DFT results

crystal & system & functional & remark & shift in Ru 3d5/2 core ionisation energy (binding energy plus adsorbate-free surface work function) relative to ruthenium attached to 4 O in RuO₄ gas [eV] \\
\hline
Mo(110) (clean surface) & Ru atom (bonded to 4 O) of intact adsorbed RuO4, coverage 0.89 per nm² & PBEsol ΔSCF on r2SCAN+rVV10 geometries & not checked against measurements; partly dissociated, with a bond stretched by over 18%; at best metastable, as a reacted form is lower; less sure for a transition metal in a compound & -9.37 \\